First-principles data

r2SCAN with spin–orbit coupling predicts that monoclinic NaVF₆ (space group #12) has a r2SCAN+SOC band gap of 3.63 eV.